1. AcBr2I (Cmcm): r2SCAN E_form -2.35 eV/atom
2. Hg₃ZnSe₂Te₂ (R3m): HSE06 E_form -0.37 eV/atom
3. YMoN₃ (Ama2): r²SCAN+rVV10 E_form -1.13 eV/atom
4. Mo₃WO₈ (Pm3̄m): r2SCAN (remark: doubtful: the cells may be in different spin or electronic states, so their differences needn't come from the stated change) magnetization M 0.33 μB per atom
5. In₄Al₃As₂Sb₅ (R3m): r²SCAN+rVV10 V/N 30.4 Å^3/atom
6. VWN₂ (P6̄2m): SCAN+rVV10 (remark: doubtful: it includes the strain energy of another functional's geometry) E_form -0.89 eV/atom
7. Cs₂Li₃I₅ (C2/m): PBEsol static εr 8.9
8. Ir₂RhAl₃ (Cmmm), (001) in-plane biaxial strain of -2%: MACE-MPA-0 (machine-learned potential) V/N 13.4 Å^3/atom